Simulation summary

HSE06 on r²SCAN geometries gives an O vacancy (charge +1; the missing O was bonded to 2 Ga and 1 Zn; nearest metals Ga at 1.9 Å, Zn at 2.2 Å, Ga at 2.7 Å, Ga at 3.1 Å and Ga at 3.3 Å) in Ga-Zn-O in the amorphous phase (Ga:Zn at. ratio 2:1) (remark: not checked against measurements; a learned potential made the glass; this form is never the stable one in HSE06) a standard deviation of the whole ESR pattern from In, Ga and H hyperfine splittings of 119.9 mT, a standard deviation of the whole ESR pattern from In, Ga and H hyperfine splittings (without the nucleus that adds most) of 1.9 mT and a participation ratio of the spin (as a share of a cell of about 170 atoms) of 0.023.
r²SCAN+rVV10//rev-vdW-DF2 gives the step Rh(acac)3* → Rh(acac)2* + acac* on the (111) face of rhodium precovered by 3.8 CO adsorbates per nm² (1.57 nm² cell, acac: acetylacetonate) (remark: the same calculation in rev-vdW-DF2 missed its lab check on clean surfaces' barriers; the energy of spin polarization is rev-vdW-DF2's; DFT didn't follow the whole path; the slab's lower magnetic state isn't used) an activation barrier from the adsorbed reactant of 1.33 eV.
PBE0-D3(BJ)/SMD//B3LYP-D4 predicts that the aqueous reaction H5FO9Si6 (SMILES F[Si]12O[SiH]3O[SiH]4O[SiH](O3)O[SiH](O[SiH](O4)O1)O2) + H2O → H7FO10Si6 (SMILES O[SiH]1O[SiH]2O[SiH](O1)O[SiH]1O[SiH](O2)O[Si](O)(F)O1) (pure water as a continuum only, non-dissociated solutes at 1 mol/L) (remark: checked against only a few measurements) has a Gibbs energy of reaction at 25 °C of 5.7 kJ/mol.
r²SCAN with HSE06 band edges + a polaron self-interaction correction predicts that a B-for-Si substitution (BSi) in α-quartz SiO2 (space group P3_221) (under the most favourable growth conditions for the dopant, Δμ_B = -4.7 eV and Δμ_Si = -6.86 eV relative to the elemental phases) (remark: not checked against measurements) has a formation energy with Fermi level at valence band top (charge 0) of 1.48 eV.
HSE06 on r²SCAN geometries gives an O atom (bonded to 3 Ga at 1.81 to 2.00 Å) in Ga-Zn-O in the amorphous phase (Ga:Zn at. ratio 5:1) (defect-free, melt-quenched sample 6) (remark: such values missed their lab check; a learned potential made the glass) a quadrupole coupling C_Q of ¹⁷O of 5.17 MHz.
r²SCAN+rVV10 predicts that pyridine molecule adsorbed on bare Nb(110) (intact molecule, surface coverage 0.81 nm^-2) (remark: this method missed its lab check) has an adsorption energy (negative if bound) of -3.58 eV.
DD-r²SCAN gives the Y–Ta complex (YHf–TaHf) in polar orthorhombic HfO2 (space group Pca2_1) (lowest-energy structure taken separately for each charge) (remark: not checked against measurements) a relaxation volume (charge +1, Fermi level at the valence band top) of 4.2 Å³ and a relaxation volume (charge +1, Fermi level at the conduction band bottom) of 6.0 Å³.
HSE06 on r²SCAN geometries gives an O atom (bonded to 1 In and 3 Zn; 2.94 Å from the defect) at an O vacancy with one H 3.4 Å away (charge -1; as H on metal; the missing O was bonded to 3 In and 1 Zn; the metals nearest to the vacant site are In at 1.7 Å, Zn at 2.0 Å, Zn at 2.2 Å, Zn at 2.7 Å and Zn at 3.0 Å) in In-Zn-O in the amorphous phase (In:Zn at. ratio 1:3) (remark: such values missed their lab check; a learned potential made the glass; it may ionize in a larger cell; metals trap two of the electrons, and in HSE06 such forms are almost never as stable as charge +1) a quadrupole coupling C_Q of ¹⁷O of 4.23 MHz.
LAK ΔSCF on r²SCAN geometries predicts that a Ga atom (neighbours O at 1.85, 1.85 and 1.89 Å; H at 1.65 Å; nearest metal In at 3.33 Å; 1.65 Å from the defect) at an O vacancy with one H 3.7 Å away (charge -1; as H on metal; the missing O was bonded to 2 In and 1 Ga; the metals nearest to the vacant site are In at 2.0 Å, In at 2.0 Å, In at 3.4 Å, In at 3.4 Å and In at 3.5 Å) in In-Ga-O in the amorphous phase (In:Ga at. ratio 3:1) (remark: not checked against measurements; a learned potential made the glass; metals trap two of the electrons, and in HSE06 such forms are almost never as stable as charge +1; without the cell's charged background, about 0.2 eV higher per unit of positive charge) has a core-level Ga 2p binding-energy shift (relative to its element's mean in the defect-free film) of -0.01 eV.
HSE06 predicts that Ce on Ge's site in zinc-blende GeSi (space group F-43m) (remark: a charge may not be stable; not converged with the cell's size; less sure for a partly filled d or f shell; not checked against measurements) has a transition level above valence band (+1/0) of 0.35 eV, a transition level below conduction band (+1/0) of 0.74 eV, a transition level above valence band (0/-1) of 0.39 eV and a transition level below conduction band (0/-1) of 0.71 eV.
TASK on r²SCAN geometries predicts that Pb-doped Si3Ge (P-4m2, 1.04% of Si sites substituted, 3.8×10²⁰ cm⁻³) (ordered alloy, neutral dopant supercell, mm2 site bonded to 2 Si and 2 Ge, cell not relaxed after doping (undoped r2SCAN lattice), no spin-orbit) (remark: not checked against measurements; another form is close in energy, and other methods may prefer it) has an energy of the conduction valley at 0.33 of the way from Γ to Z relative to the band edge (undoped host) of 0.254 eV and a change on doping in the energy of the conduction valley at 0.33 of the way from Γ to Z relative to the band edge of -0.005 eV.
RPBE//rev-vdW-DF2 gives the reaction TiBr* + H* → Ti* + HBr* on Si/Ti-terminated C54-TiSi2(131) (axes a < b < c) (remark: this method puts whole depositions too far uphill) a reaction energy (each species adsorbed separately) of 2.20 eV.